First-principles data

Formula	Case	Theory	Remark	Result
COH* dissociation to CO* + H* at the (0001) surface of ruthenium	-	rev-vdW-DF2	not checked against measurements	ΔE_rxn (species adsorbed separately) -0.74 eV
bare Mo(110)	reaction butanal → C4H7O* + H* (by C-H scission), 1.12 nm² cell	optB88-vdW//r2SCAN+rVV10	not checked against measurements	E(adsorbed products) − E(separated reactants) -2.48 eV